Calculated properties

[LAK] Cr2GeC MAX phase [P6_3/mmc, no. 194]: spin moment of Cr = 2.17 μB
[AM05] SbSeI [Pnma, no. 62] (remark: it relaxed far from the starting structure): formation energy = -0.31 eV/atom [measured: formation enthalpy = -22.3 kcal/mol (vapour pressure measurement)]
[HSE06 hybrid DFT] Pr2Te4O11 [C2/c, no. 15] (remark: 4f levels left out): calculated least direct gap = 4.93 eV
[HSE06 hybrid DFT] KCu4AsS4 [P21]: formation energy = -0.50 eV/atom